## bilayer of α-In2Se3 (fourfold side down) on α-In2Se3 (fourfold side up) midway between AcBbA BcCaB and AcBbA CaAbC stacking, stacking read from the bottom up, capitals denote anions, perpendicular displacement field D/ε0, positive from bottom to top, ions clamped
r2SCAN+rVV10 results
remark: not checked against measurements
energy relative to AcBbA BcCaB stacking at -2 V/nm: 19.87 meV per unit cell
energy relative to AcBbA BcCaB stacking at -1 V/nm: 19.92 meV per unit cell
energy relative to AcBbA BcCaB stacking at -0.4 V/nm: 19.93 meV per unit cell
energy relative to AcBbA BcCaB stacking at 0 V/nm: 19.93 meV per unit cell
energy relative to AcBbA BcCaB stacking at 0.4 V/nm: 19.92 meV per unit cell
energy relative to AcBbA BcCaB stacking at 1 V/nm: 19.91 meV per unit cell